HSE06 hybrid DFT run on AgCu₂Cl₄ [P4̄2m, #111], Cd_Cu center, 1 in 8 (remark: doubtful: the cells may be in different spin or electronic states, so their differences needn't come from the stated change) finished: density of states within about 0.4 eV of the Fermi level = 0.143 states/eV per atom, spin polarisation near the Fermi level = -78.04 %, largest spin moment on one atom = 0.583 μB